First-principles data

DFT (r2SCAN) gives orthorhombic Ga3Ni4Sc2 (#64) a width of the photon-energy range with hyperbolic dispersion of 0.00 eV and an average interband ε₂ between 800 and 2500 nm of 42. r2SCAN+rVV10 predicts that rhombohedral Mo2Ta2O11 (#166) has an electron eff. mass (ab plane) of 0.68 m₀ and an electron effective mass m_e* along the c direction of 1.9 m₀. DFT (r2SCAN) gives orthorhombic Al2Cu3Pt3 (#47) a ħω_p of 4.73 eV, an rms electron group velocity at E_F of 7.24 ×10⁵ m/s, a bulk resistivity × electron mean free path of 17.2 ×10⁻¹⁶ Ω m², an ω_p,min of 3.77 eV, an ω_p,max of 5.29 eV and a ρ_0λ along the best axis of 15.0 ×10⁻¹⁶ Ω m². r2SCAN+U predicts that monoclinic RhCoLa2O6 (#12) has a Co quadrupolar coupling magnitude of 105 MHz, a max. NQR freq. (Co) of 22.4 MHz, a rhodium electric field gradient (V_zz) of -15.3 ×10²¹ V/m² and an EFG asymmetry (Rh) of 0.00. DFT (r2SCAN) predicts that tetragonal GaInCu (#131) has a mean Bader basin volume V_Bader of Cu of 15.8 Å^3, a mean Bader basin volume V_Bader of In of 20.8 Å^3 and a mean Bader basin volume V_Bader of Ga of 18.8 Å^3. DFT (r2SCAN) predicts that tetragonal Ga3SrGe (#107) has a mean Bader basin volume V_Bader of Sr of 19.6 Å^3, a mean Bader basin volume V_Bader of Ga of 20.9 Å^3 and a mean Bader basin volume V_Bader of Ge of 25.1 Å^3. r2SCAN+rVV10 predicts that C4H4O5N (P-1) has a mean net atomic charge of C from Bader analysis of 1.20 e, a mean net atomic charge of H from Bader analysis of 0.66 e, a mean net atomic charge of O from Bader analysis of -1.23 e and a mean net atomic charge of N from Bader analysis of -1.26 e. r2SCAN+rVV10 predicts that Rb4CuAgAs2 (C2/m) has a shear modulus G of 9.3 GPa, a Young's modulus of 24.6 GPa, a Poisson's ratio of 0.32, a theoretical density of 4.43 g/cc, a bulk modulus of elasticity of 22.1 GPa and a universal elastic anisotropy index of 3.0. r2SCAN+rVV10 predicts that trigonal N2H8ReF6 (#164) has an average volume per atom of 8 Å³/atom. r2SCAN+rVV10 gives rhombohedral ordered TlBr0.2Cl0.8 (#166) a computed direct gap E_g,dir with spin-orbit coupling included of 2.20 eV. r2SCAN+rVV10 predicts that GeAsTe3 (P-31m) has a density-of-states mass of conduction electrons of 0.14 m₀, a N_c at 300 K of 1.3e+18 cm^-3, an energy difference between the first and second conduction bands of 0.74 eV, a valence-band hole effective mass of 0.46 m₀, a m_dh* of 2.3 m₀ and a valence band effective density of states N_v at 300 K of 8.8e+19 cm^-3. DFT (r2SCAN) gives monoclinic MoTaLa2N5 (#4) a number of electrons in occupied 4d states per Mo atom of 4.1, an occupied Mo 4d band centre relative to E_F of -4.27 eV, a number of electrons in occupied 2p states per N atom of 4.0 and an occupied N 2p band centre relative to E_F of -4.11 eV.